Calculated properties

Compound; Symmetry; System; Method; Remark; Formation energy E_f of the most favorable swap defect between two different elements [eV]
LiSrSb; Pnma; -; r2SCAN; another defect is cheaper; 1.56
AsTe; Fm-3m; -; r²SCAN+rVV10; -; 0.15
HgMgSe2; I-42d; elements: metals; r²SCAN+rVV10; -; -0.01
Hg2GeSe4; I-4; -; r²SCAN+rVV10; -; 1.25
AlGaFe; Pmmm; -; r2SCAN; -; -0.10
CoPrSbH; P4/nmm; -; r2SCAN; another defect is cheaper; 3.49
Ga8ZnNi6; Pm-3m; elements: metals; r2SCAN; -; 0.03
quaternary Heusler SnNiCoMn; -; -; r²SCAN+rVV10; -; 0.03